DFT results

(100)-oriented Si slab with a 2×1 reconstruction and every dimer atom singly terminated by Br, one impact of a neutral 75 eV Ar atom, incident along the surface normal, aim point 0.1 Å from the topmost Si, trajectory 0.77 Å from Br (2.1 Å above the top) and 0.10 Å from a top Si, T = 0 K, at peak force on the projectile by r2SCAN (remark: not checked against measurements; one trajectory, not a mean) -> potential energy V (zero for the slab at rest with the projectile far away) 35.13 eV
α-quartz SiO2(0001), bare and closed by Si–O–Si bridges, one impact of a neutral 50 eV Ar atom, incident along the normal, aimed at a point 0.1 Å from the highest Si atom, on a line that passes 1.57 Å from O at the top and 1.51 Å from O 0.1 Å below the top, slab at 0 K, at the moment of the greatest force on the projectile by r2SCAN (remark: not checked against measurements; one trajectory, not a mean) -> potential energy V (zero for the slab at rest with the projectile far away) 29.93 eV
fluorinated monoclinic HfO2(-111), with 18.3 F per nm², one impact of a neutral 5 eV O atom, incident along the normal, on a line that passes 1.14 Å from F 1.0 Å above the top and 1.30 Å from Hf 0.5 Å below the top, slab at 0 K, at the moment of the greatest force on the projectile by r2SCAN (remark: not checked against measurements; one trajectory, not a mean) -> potential energy V (zero for the slab at rest with the projectile far away) 2.62 eV
(100)-oriented Ge slab with a 2×1 reconstruction and every dimer atom singly terminated by Cl, one impact of a neutral 25 eV Ar atom, incident normally, aim point 0.1 Å from the uppermost atom, Cl, path passing Cl 2.0 Å above the top at 0.10 Å and Ge at the top at 0.69 Å, slab at 0 K, at the instant the projectile feels the largest force by r2SCAN (remark: not checked against measurements; one trajectory, not a mean) -> potential energy V (zero for the slab at rest with the projectile far away) 14.15 eV
pristine amorphous InGaZnO4 surface, one impact of a neutral 5 eV H atom, normal incidence, impact line 0.86 Å from an O atom 2.0 Å below the top and 1.02 Å from a Zn atom 2.0 Å below the top, slab at 0 K, at peak force on the projectile by r²SCAN+rVV10 on r²SCAN geometries (remark: not checked against measurements; one trajectory, not a mean; a learned potential made the glass) -> potential energy V (zero for the slab at rest with the projectile far away) 4.30 eV
W(110) loaded with 14.2 F per nm², starting from the bare surface, one impact of a neutral 25 eV Ar atom, incident normally, aim point 0.1 Å from the uppermost atom, F, path passing F 1.6 Å above the top at 0.08 Å and W at the top at 1.37 Å, slab at 0 K, at the instant the projectile feels the largest force by r2SCAN (remark: not checked against measurements; one trajectory, not a mean) -> potential energy V (zero for the slab at rest with the projectile far away) 10.82 eV
bare Si0.5Ge0.5(100), with buckled dimers (p(2×2)), one impact of a neutral 50 eV Ar atom, incident at 55° from the normal, on a line that passes 1.65 Å from Ge at the top and 1.99 Å from Ge 1.5 Å below the top, slab at 0 K, at the moment of the greatest force on the projectile by PBEsol on r²SCAN geometries (remark: not checked against measurements; one trajectory, not a mean) -> potential energy V (zero for the slab at rest with the projectile far away) 10.11 eV
initially bare TiN(100), after adding 8.4 O per nm², one impact of a neutral 25 eV Ar atom, incident along the normal, aimed at a point 0.1 Å from the highest Ti atom, on a line that passes 0.10 Å from Ti at the top and 1.90 Å from O 0.2 Å above the top, slab at 0 K, at the moment of the greatest force on the projectile by PBEsol on r²SCAN geometries (remark: not checked against measurements; one trajectory, not a mean) -> potential energy V (zero for the slab at rest with the projectile far away) 14.63 eV
freestanding graphene, one impact of a neutral 50 eV Ar atom, snapshot at maximum force on the projectile, 75° off normal, 0 K slab, initial line of flight 1.77 and 1.39 Å from two outermost-layer C atoms by RPBE on r²SCAN geometries (remark: not checked against measurements; one trajectory, not a mean) -> potential energy V (zero for the slab at rest with the projectile far away) 3.44 eV
restructured bare β-Si3N4(0001) surface, one impact of a neutral 35 eV Ar atom, normal incidence, impact line 1.78 Å from a N atom 0.8 Å below the top and 0.46 Å from a Si atom 1.9 Å below the top, slab at 0 K, at peak force on the projectile by RPBE on r²SCAN geometries (remark: not checked against measurements; one trajectory, not a mean) -> potential energy V (zero for the slab at rest with the projectile far away) 19.80 eV
free-standing single-layer hexagonal BN, one impact of a neutral 50 eV Ar atom, incident at 30° from the normal, on a line that passes 1.01 Å from N at the top and 0.24 Å from B at the top, slab at 0 K, at the moment of the greatest force on the projectile by r²SCAN+rVV10 on r²SCAN geometries (remark: not checked against measurements; one trajectory, not a mean) -> potential energy V (zero for the slab at rest with the projectile far away) 16.71 eV
bare Pt(111), one impact of a neutral 4 eV Xe atom, incident at 45° from the normal, on a line that passes 1.61 Å from Pt at the top and 0.84 Å from Pt at the top, slab at 0 K, at the moment of the greatest force on the projectile by r²SCAN+rVV10 on r²SCAN geometries (remark: not checked against measurements; one trajectory, not a mean) -> potential energy V (zero for the slab at rest with the projectile far away) 1.06 eV